First-principles data

amorphous InGaZnO4, In atom (with a share of the trapped electrons; neighbours O at 2.12, 2.23, 2.25, 2.29 and 2.40 Å; nearest metal Ga at 2.90 Å; 2.04 Å from the defect) at an O vacancy (charge 0; the missing O was bonded to 2 In, 1 Ga and 1 Zn; nearest metals Ga at 1.4 Å, In at 2.0 Å, Zn at 2.5 Å, In at 2.7 Å and Zn at 3.2 Å) | DFT (r2SCAN) (remark: a learned potential made the glass) | additional s electron count in the atom's sphere compared with its defect-free value: 0.07